DFT results

Q: What does DFT-r2SCAN give for the recoil ejection of Cu from the surface of initially clean Cu(110) with 11.2 Cl atoms added per nm² (kick along the outward normal to the Cu atom, which has 3 Cu-Cu and 3 Cu-Cl bonds to the surface and lies 0.84 Å below the highest atom, 0.72 nm² cell at 0 K)?
A: The mean d_Cu-Cu to the surface prior to the kick is 2.67 Å, the mean length of its Cu–Cl bonds with the surface prior to the kick is 2.22 Å, the net Bader charge of the kicked copper atom prior to recoil is 0.59 e, the mean Bader charge on the bonded Cl neighbors before the kick is -0.53 e and the mean Bader charge on the bonded Cu neighbors before the kick is 0.35 e.